Simulation summary

crystal	symmetry	functional	result
Ni$_{9}$AlSi$_{2}$	P4/mmm, tetragonal	DFT (r2SCAN)	resistivity times mean free path along worst axis 25.0 ×10⁻¹⁶ Ω m²; spin polarisation of current 6 %
BaRh$_{2}$Zn	Pmmn, orthorhombic	DFT (r2SCAN)	resistivity times mean free path along worst axis 79.3 ×10⁻¹⁶ Ω m²; spin polarisation of current 18 %
Fe4Co8Ga3Ge	R-3m	DFT (r2SCAN)	resistivity times mean free path along worst axis 15.4 ×10⁻¹⁶ Ω m²; spin polarisation of current 97 %
CaCu	R$\bar{3}$m, rhombohedral	r²SCAN+rVV10	resistivity times mean free path along worst axis 15.6 ×10⁻¹⁶ Ω m²
TiPd$_{8}$Sb$_{2}$	C2/m, monoclinic	DFT (r2SCAN)	resistivity times mean free path along worst axis 33.7 ×10⁻¹⁶ Ω m²
Mg3Pd2Au2	C2/m	DFT (r2SCAN)	resistivity times mean free path along worst axis 11.5 ×10⁻¹⁶ Ω m²
TiTaFeRu	P4mm, tetragonal	DFT (r2SCAN)	resistivity times mean free path along worst axis 12.8 ×10⁻¹⁶ Ω m²; spin polarisation of current 23 %
Ta$_{3}$Mo	Pmma, orthorhombic	DFT (r2SCAN)	resistivity times mean free path along worst axis 12.7 ×10⁻¹⁶ Ω m²